First-principles data

crystal & symmetry & functional & result \\
\hline
Zn$_{3}$GaCr$_{8}$S$_{16}$ & R3m & DFT (r2SCAN) & mean Bader charge (Zn) 0.97 e; mean Bader charge (Ga) 1.27 e; mean Bader charge (Cr) 1.41 e; mean Bader charge (S) -0.97 e \\
Ca$_{2}$Zn$_{5}$Ge$_{3}$ & P-4m2 & DFT (r2SCAN) & mean Bader charge (Ca) 1.42 e; mean Bader charge (Zn) -0.22 e; mean Bader charge (Ge) -0.57 e \\
Ti11Co4Pd9 & Cmmm & DFT (r2SCAN) & mean Bader charge (Ti) 1.37 e; mean Bader charge (Co) -1.13 e; mean Bader charge (Pd) -1.17 e \\
Zr$_{5}$O$_{2}$N & C2/c & DFT (r2SCAN) & mean Bader charge (Zr) 0.98 e; mean Bader charge (O) -1.48 e; mean Bader charge (N) -1.93 e \\